Within r²SCAN, the complex formed by P incorporated on the Si sublattice and a Si monovacancy (P_Si–V_Si) in 4H-silicon carbide (4H polytype, charge 0, Cs symmetry, atom: the defect's P, with 4 C as neighbours) (remark: the ground state's spin is unsure) is found to have an on-site force constant (stiffest axis, with all other atoms held) of 31.3 eV/Å², an on-site force constant (middle axis, with all other atoms held) of 30.4 eV/Å² and an on-site force constant (softest axis, with all other atoms held) of 26.3 eV/Å². The complex formed by substitutional B and the vacancy (B_Si–V_Si) in silicon-I (charge 0, Cs symmetry, atom: the defect's B, with 3 Si as neighbours) was studied in r²SCAN, where its on-site force constant (stiffest axis, with all other atoms held) equals 16.0 eV/Å², its on-site force constant (middle axis, with all other atoms held) equals 15.9 eV/Å² and its on-site force constant (softest axis, with all other atoms held) equals 5.31 eV/Å².